With r2SCAN+rVV10//rev-vdW-DF2, we obtain for the surface reaction CHCHCHCHCHO* + O* ⟶ CHCHCCHCHO* + OH* on the Ru(0001) slab (remark: not checked against measurements) an energy change of the surface reaction, each species adsorbed on its own of 0.43 eV.

Calculations on the gas-phase reaction Al(CH3)3 + cyclo[NHSiH2NHSiH2] → Al(cyclo[NSiH2NHSiH2])(CH3)2 + CH4 (second reactant: a molecular model of a silazane ring of two Si; surface modeled: silicon nitride) with transition-state theory with Eckart tunneling on ωB97M-V//ωB97X-D3(BJ) (remark: not checked against measurements; a structure keeps a stray imaginary mode) yield a log₁₀ reaction probability per collision (100 °C, high-pressure limit) of -6.6, a log₁₀ reaction probability per collision (200 °C, high-pressure limit) of -6.4, a log₁₀ reaction probability per collision (300 °C, high-pressure limit) of -6.3 and a log₁₀ reaction probability per collision (400 °C, high-pressure limit) of -6.2.

Calculations on P42/nmc-phase HfO$_{2}$ whose cation sites are 3.12% Ca and whose O sites are 1.56% vacant, the vacancies compensating the dopant (ε$_{xx}$ = ε$_{yy}$ = -3% referred to the polar phase's (111) plane, this phase's own lowest-energy orientation, one SQS realization, Hf$_{31}$CaO$_{63}$) with r2SCAN+rVV10 (remark: the tetragonal cell is distorted, and is tetragonal only on average) yield an effective coordination of Ca atoms of 6.4, a mean bond distance of Ca to its bonded neighbours of 2.317 Å, an effective coordination of Hf atoms of 6.4, a mean bond distance of Hf to its bonded neighbours of 2.121 Å, an effective coordination of O atoms of 3.3 and a mean bond distance of O to its bonded neighbours of 2.126 Å.

Calculations on an O atom (bonded to 2 Ga and 2 Zn; 3.32 Å from the defect) at interstitial H (charge -1; as H on metal; nearest metals Ga at 1.6 Å, In at 2.5 Å, In at 2.8 Å, In at 3.1 Å and Ga at 3.2 Å) in amorphous InGaZnO4 with HSE06 on r2SCAN geometries (remark: such values missed their lab check; a learned potential made the glass; usually not the lowest form at this charge) yield a ¹⁷O C_Q of -3.62 MHz.